Computed values

optB88-vdW predicts that a thin (010)-oriented layer of TlLi$_{2}$Cl$_{3}$ (thickness: approx. 8 Å, indexing: ordered cell) has a valence band maximum below the vacuum level of 6.36 eV. rMS-RPBEl gives ordered BiSe$_{0.75}$S$_{1.25}$ in Cm (remark: doubtful: it includes the strain energy of another functional's geometry) a BiSe$_{2}$–BiS$_{2}$ mixing energy (C2/m endmembers as reference) of 7.136 meV per atom. r2SCAN predicts that Rh$_{2}$Sr(10$\bar{1}$0) in P6$_{3}$/mmc (slab thickness = 14.0 Å) has an average nearest-neighbor distance of 2.802 Å, a z$_{max}$ − z$_{min}$ of the slab's atomic positions of 12.99 Å and a minimum nearest-neighbour distance of 2.586 Å. HSE06+D3(BJ) gives Sb2AsSe2 in C2/m a computed maximum gap around the Fermi energy of 0.317 eV and a computed energy separation between the highest filled and lowest empty states of 0.317 eV. vdW-DF2 predicts that Ni substituting for Si (site 2 of 2) in FeSi2 in Cmce (1 in 16) (remark: doubtful: the moment doesn't fit the electron count, so bands are partly filled on this k-mesh) has a total spin magnetic moment of the cell of 1.578 Bohr magnetons and a largest local magnetic moment (spin contribution) of 0.611 Bohr magnetons. r2SCAN gives IrAsTe in P213 an average volume per atom of 19.9 A^3/atom. r2SCAN predicts that the neutral V$_\text{P}$ defect in ordered LaNiSb$_{0.5}$P$_{0.5}$ in P$\bar{6}$m2 (supercell size: 24 atoms, reference: pure elements) has a formation enthalpy of 4.18 eV. rVV10 gives an isolated sheet of Mn$_{2}$MgCl$_{6}$ in C2/m (1L) (remark: not the ground state) an EA of 4.72 eV. OFR2 predicts that WUN$_{4}$ in P4/mmm has an average volume per atom of 10.9 A^3/atom. PET-OMat-S+D3(BJ) (machine-learned potential) gives the neutral V$_\text{Si}$ defect (site 4 of 4) in Si$_{2}$C$_{3}$ in Cm (50-site supercell, μ_Si at the Si-rich limit) a formation enthalpy of 5.44 eV. HSE06 predicts that the Au$_\text{Sn}$ defect in SnHgCu$_{2}$Te$_{4}$ in I$\bar{4}$2m (on 1 of 4 sublattice sites) (remark: doubtful: it includes the strain energy of another functional's geometry) has an energy of substitution of 1.77 eV. LDA predicts that the Ge$_\text{In}$ defect (next to 2 As and 2 P) in In$_{3}$PAsSb in P$\bar{4}$m2 (on 1 of 12 sublattice sites) (remark: doubtful) has an energy of substitution of 0.93 eV. TM gives PtBa$_{2}$(11$\bar{2}$0) in R$\bar{3}$m (slab thickness = 11.3 Å) a work function φ of 2.34 eV. r2SCAN gives a (100) film of ZrPd2Al5 (about 10 Å thick (on the ordered crystal's own axes), with In for the outermost Al) a computed energy gap of 0.00 eV. MACE-MPA-0 (machine-learned potential) gives BaPdSbO₆ in P312 a lowest zone-center optical phonon frequency (negative if imaginary) of 81.75 1/cm. r2SCAN predicts that the (110) surface of Pb4SnTe5 in I4/mmm (9.6 Å film) has a specific surface energy of 0.25 J/m². PBEsol predicts that the S$_\text{N}$ defect (next to 3 Ta and 3 Ti) in W$_{2}$TaTi$_{2}$N$_{5}$ in P3m1 (on 1 of 20 sublattice sites) has an electronic DOS in a window of about ±0.4 eV centered on the Fermi energy of 0.414 states/eV per atom. PET-MAD-S 1.6 (machine-learned potential) gives the neutral Pd$_\text{Ag}$ defect in Ag$_{3}$Pd in P6$_{3}$/mmc (24-site supercell, μ_Pd at the Pd-rich limit) a formation enthalpy of 0.05 eV. PBEsol predicts that a neutral Ta-on-Fe antisite in TaFeAs in Pnma (24-atom cell, from the pure elements) has a formation enthalpy of 2.19 eV. PBEsol predicts that Pd$_{2}$LaGeSb(110) in P4/nmm (slab thickness = 8.9 Å) has a work function φ of 4.13 eV. SevenNet-0 (machine-learned potential) gives the neutral O$_\text{i}$ defect in Al$_{8}$IrHf$_{2}$ in P4/mmm (supercell size: 33 atoms, reference: pure elements) a formation enthalpy of -2.48 eV. r2SCAN predicts that the N$_\text{O}$ defect in InPtBa$_{2}$O$_{6}$ in Fm$\bar{3}$m (on 1 of 24 sublattice sites) has an a of 8.245 Å, an average of the 2 shortest interatomic distances from the doping site of 2.036 Å and an atomic volume change ΔΩ/Ω$_{0}$ of 0.237 %. HSE06 gives Ga substituting for Au (14-fold site) in CaNi4Au8 in C2/m (1 in 16) an energy of substitution of -0.57 eV. r²SCAN+SOC gives ordered In$_{0.2}$Ga$_{0.8}$As$_{0.4}$Sb$_{0.6}$ in R3m (remark: doubtful: it includes the strain energy of another functional's geometry) an E$_{f}$ of -0.29 eV atom⁻¹.